When an arsenic atom occupying a silicon lattice site neighboring a boron atom occupying a silicon lattice site in α-quartz SiO2 (space group P3_221, #154) (charge +1, spin 1/2, about C1 symmetry, nucleus: O with 1 B at 1.45 Å and 1 Si at 1.65 Å, 2.2 Å from the atom with the most spin) is calculated with r²SCAN on HSE06 geometries (remark: HSE06, which gave the structure, may spread the hole too far; in a test radical the isotropic part was over 25% off the all-electron value), the isotropic ¹⁷O hyperfine coupling a is -46.8 MHz and the axial ¹⁷O hyperfine coupling b (A∥ = a + 2b) is -60.8 MHz.
When an iron atom occupying a hafnium lattice site in m-HfO2 (charge +2, spin 3, about C1 symmetry, nucleus: O with 1 Fe at 2.04 Å and 3 Hf at 2.11 to 2.22 Å, 2.04 Å from the atom with the most spin) is calculated with HSE (remark: a lower, rearranged state exists), the isotropic ¹⁷O hyperfine coupling a is -11.5 MHz, the axial ¹⁷O hyperfine coupling b (A∥ = a + 2b) is -2.97 MHz, the quadrupole coupling eQVzz/h of ¹⁷O is -1.82 MHz, the field-gradient asymmetry η is 0.30, the net spin on the atom (in its Voronoi cell) is 0.124 electrons and the net s spin on the atom (in its PAW sphere) is 0.009 electrons.